Computed values

wurtzite GaN (P63mc), Ge on Ga's site next to Mn on Ga's site, charge +1, spin 2, about C1 symmetry, nucleus: Ga with 4 N at 1.93 to 1.97 Å, 3.18 Å from the atom with the most spin | DD-PBE0 on HSE06 geometries (remark: the isotropic part lacks core polarization) | ⁶⁹Ga isotropic hyperfine coupling: 18.3 MHz | b(⁶⁹Ga) (axial hf term, A∥ = a + 2b): 1.24 MHz
gallium monoarsenide, titanium on the gallium site, charge 0, spin 1/2, about D2d symmetry, nucleus: Ga with 4 As at 2.45 to 2.46 Å, 4.04 Å from the atom with the most spin, mean of 8 alike | HSE (remark: the isotropic part lacks core polarization) | ⁶⁹Ga isotropic hyperfine coupling: 49.7 MHz | b(⁶⁹Ga) (axial hf term, A∥ = a + 2b): 1.76 MHz